Simulation summary

r2SCAN+rVV10 predicts that a Ga atom (bonded to O of the surface) of reacted GaMe (split into GaHO (with OH from the slab, with no bond to the surface) and CH3 (on Si)) on silanol-terminated SiO2 (α-cristobalite, (101) face) with 4.9 single ≡Si–OH sites per nm² (coverage 0.61 per nm²) (remark: other products may be lower) has a r(Ga_ads–O_surf) of 1.87 Å and a height z (z = 0 at the top heavy atom of the adsorbate-free surface) of 2.2 Å.